DFT results

| Formula | Space group | Case | Functional | Remark | Result |
|---|---|---|---|---|---|
| orthorhombic CaZn2 | Imma | - | PBEsol | - | computed band gap 0.00 eV |
| hexagonal GaAs | P6_3/mmc | - | LDA | doubtful | DOS within ~0.2 eV of EF 0.154 states/eV per atom |
| rhombohedral Li2SbNbO6 | R-3 | - | PBEsol | without LO-TO splitting | top zone-centre optical mode 831 1/cm |
| rhombohedral MgCr4Te8 | R-3m | - | HSE06 | - | magnetic moment 0.88 μ_B/atom |
| monoclinic Na2Nb4O11 | C2/m | - | PBEsol | - | average distance from the Na site to the atoms in its nearest-neighbour shell 2.297 Å |
| PtSe2 | - | sheet | HSE06 | - | computed band gap 1.93 eV |
| rhombohedral ordered Ga0.5Al0.5Sb | R3m | - | PBE | - | computed band gap 0.48 eV |
| tetragonal LiAlSi | P4/nmm | - | SevenNet-l3i5 (machine-learned potential) | - | shear modulus (VRH average) 15.82 GPa; isotropic Young's modulus in the Voigt–Reuss–Hill (VRH) scheme 41.29 GPa; stiffness matrix element C11 71.86 GPa; stiffness matrix element C12 16.88 GPa; stiffness matrix element C13 21.20 GPa; stiffness matrix element C33 56.87 GPa |